the gas-phase reaction cyclo[C(CH3)(SiH3)CHCHCHCH] → MeCp + SiH3 was studied in RPBE//PBE0-D3(BJ), where its reaction enthalpy at 298 K equals 219.7 kJ/mol.
Within transition-state theory on optB88-vdW//r2SCAN+rVV10, the reaction Si-H* + MoOCl4 → Si-(MoOCl4·H)* on fully H-covered 4H-SiC(0001) with one adatom on each top Si site (10 Pa gas pressure, 0.98 nm² cell) (remark: r2SCAN+rVV10 missed its lab check on sticking probabilities; an electron probably moves on adsorption; on the hexagonally stacked one of this polytype's two terraces; the product can fall back, so it assumes a further step that takes 1 s) is found to have a log10 of the net rate per site in s⁻¹, ignoring competing reactions (150 °C) of -14.0, a log10 of the net rate per site in s⁻¹, ignoring competing reactions (250 °C) of -11.6, a log10 of the net rate per site in s⁻¹, ignoring competing reactions (350 °C) of -10.7 and a log10 of the net rate per site in s⁻¹, ignoring competing reactions (450 °C) of -10.9.
The reaction O-H* + SiCl4 → O-SiCl3* + HCl (first ligand exchange) on amorphous InGaZnO4 with 6.9 OH per nm² (1.16 nm² cell) was studied in HSE06-D3(BJ)//r2SCAN+rVV10 (remark: one patch of a glass that a learned potential made), where its lowest unoccupied level of the slab (after the step, with any gaseous product gone, relative to vacuum) equals -3.94 eV.
Within RPBE//r2SCAN+rVV10, the reaction butanal → C4H7O* + H* (by C-H scission) on clean ruthenium (0001) surface (1.01 nm² surface unit cell) (remark: r2SCAN+rVV10 missed its lab check on barriers) is found to have an activation barrier (from the adsorbed state) of 0.32 eV and a transition-state energy (relative to the separated reactants) of 0.32 eV.
An ordered monolayer of the amine C8H19N (R-NH2 → RNH2*, R = octyl) on bare Mo(110) substrate (2-molecule cell, 4.09 molecules/nm²) was studied in r2SCAN+rVV10 on rev-vdW-DF2 geometries (remark: not checked against measurements), where its reaction energy per molecule (from the uncoated surface and the gas, negative if favourable) equals -1.72 eV and its work function of the uncoated surface equals 4.77 eV.
Within DFT (r2SCAN), HfTe3 in P21/m (r2SCAN structure, axes b < a < c) (remark: without dispersion, so weakly bound layers or chains may lie too far apart) is found to have a mean Fermi velocity of 6.48 ×10⁵ m/s.
aminated m-HfO₂(001) (initially 3.8 μ-NH₂ nm⁻² and 3.8 μ-OH nm⁻²) at an adsorbed HCl coverage of 3.8 nm⁻² (surface unit cell of 1.05 nm²) was studied in r2SCAN+rVV10 (remark: a rebuilt layer, which a real surface needn't reach; from a provisional projection; the starting surface has a lower form), where its mean ICOHP of the intact back bonds to N, O before the modification (surface Hf bonded to 1 Cl of the added atoms) equals -4.70 eV and its mean ICOHP of the intact back bonds to N, O after the modification (surface Hf bonded to 1 Cl of the added atoms) equals -4.68 eV.
Within ωB97M-V//r2SCAN+rVV10, SnCl₄ adsorbed on the α-cristobalite SiO₂ (101) surface with 2.4 OSiMe3 nm⁻² and 2.4 OH nm⁻² (molecularly adsorbed at 0.61 per nm²) (remark: not checked against measurements; distant slab atoms move, so it may depend on the cell's size; one of several forms of this termination) is found to have an adsorption energy (negative if bound) of -0.71 eV.
Within r2SCAN ΔSCF on r2SCAN+rVV10 geometries, a surface Al atom (bonded to 3 N, and to S of the adsorbate; level with the adsorbate-free surface's top heavy atom; Al-N 1.85 to 1.91 Å, Al-adsorbate S 2.39 Å) beside reacted EtSH (split into C2H5S (on Al) and H (on N)) on bare AlN (10-10) substrate (surface coverage 1.08 nm⁻²) (remark: its lab check passed, but had no case like this; other products may be lower) is found to have a core-level Al 2p3/2 binding-energy shift (relative to the substrate's own line) of 0.91 eV, an initial-state part of the Al 2p3/2 shift (relative to the substrate's own line) of 0.90 eV and a final-state (screening) part of the Al 2p3/2 shift (relative to the substrate's own line) of 0.01 eV.
An In atom (bonded to 5 O; 3.13 Å from the defect) at interstitial H (charge -1; as H on metal; nearest metals Zn at 1.6 Å, In at 1.9 Å, In at 2.4 Å, In at 3.1 Å and In at 3.2 Å) in a-In–Ga–Zn–O with cation ratio In:Ga:Zn = 4:2:3 was studied in HSE06 on r2SCAN geometries (remark: such values missed their lab check, which had only other elements; a learned potential made the glass; usually not the lowest form at this charge; includes a lasting rearrangement of the glass), where its quadrupole coupling C_Q of ¹¹⁵In equals 143 MHz.
CaTiO₃ (perovskite, 8 f.u. cell, 6 Zr in place of Ti) (monodomain at 0 K and constant strain, one unstressed quasi-random configuration, SG P21, pseudocubic lattice parameters a ≤ b ≤ c) was studied in DFT-PBEsol (remark: not checked against measurements; the cell is polar, so this may be a frozen ferroelectric's response; r2SCAN+rVV10 overestimates undoped CaTiO3's permittivity), where its permittivity between fields of ±1 MV/cm (along c) equals 47.5, its polarization induced by 1 MV/cm (along c, in the stiffer sense) equals 4.08 μC/cm², its energy density stored at 1 MV/cm (along c, in the stiffer sense) equals 2.04 J/cm³, its polarization induced by 1 MV/cm (along c, in the softer sense) equals 4.16 μC/cm² and its energy density stored at 1 MV/cm (along c, in the softer sense) equals 2.06 J/cm³.
substitutional As at a site 4.6 Å below the W(100) surface was studied in rev-vdW-DF2 (remark: this method missed its lab check on pure metals), where its substitution energy (As taken from gaseous AsH3 minus 3/2 H2, W returned to solid W) equals 1.26 eV.